Calculated properties

Formula; Symmetry; Case; Method; Remark; Result
ordered Zr0.75Ti0.25N; I4/mmm; P incorporated on the N sublattice (next to 1 Ti and 5 Zr), 1 in 16; DFT (LDA); -; density of states within about 0.4 eV of the Fermi level 0.410 states/eV per atom
Cd4PbS3Se2; C2/m; Mn incorporated on the Cd sublattice (next to 3 S and 3 Se), 1 in 12; DFT (LDA); -; "net spin moment of the cell 5 μB; largest spin moment on one atom 4.654 μB"
Ba2CrMoO6; Fm-3m; Al incorporated on the Mo sublattice, 1 in 4; DFT-PBEsol; -; "density of states within about 0.4 eV of the Fermi level 0.209 states/eV per atom; spin polarisation near the Fermi level 21.85 %; net spin moment of the cell 10.61 μB; largest spin moment on one atom 2.183 μB"
Fr2Se2Zn; Ibam; Ga incorporated on the Zn sublattice, 1 in 6; DFT-PBEsol; -; substitution energy 1.01 eV
EuPPd; P6_3/mmc; (11-20) surface plane, 4.1 Å film; DFT-HSE06; -; "spin polarisation near the Fermi level 25.23 %; largest spin moment on one atom 6.874 μB"
ZrTiGe2O8; P2; neutral Ge vacancy (site 2 of 2), 24-atom cell; mBJ; doubtful; calculated widest gap near the Fermi level 1.697 eV
Al5FeRu4; P4/mmm; (110) surface plane, 4.2 Å film; DFT-PBEsol; -; magnetic moment 0.08 μB per atom
CuHfSn; P31m; Zn incorporated on the Cu sublattice, 1 in 9; r2SCAN+D3(BJ)-ATM+SOC; -; density of states within about 0.4 eV of the Fermi level 0.434 states/eV per atom
Pb5SSe3Te; I4mm; neutral interstitial H, 30-atom cell; DFT-r2SCAN; -; largest shift of a host atom 0.286 Å
AgCu2Ni; I4/mmm; neutral Cu vacancy, 32-atom cell; r2SCAN+rVV10; -; density of states within about 0.4 eV of the Fermi level 0.684 states/eV per atom
Ir6Ta7; R-3m; (10-11) surface plane, 4.5 Å film; DFT-HSE06; -; calculated band gap 0.00 eV
Au2Cu2SnSb; I4mm; (100) surface, 6.2 Å film; DFT-HSE06; -; work function 4.51 eV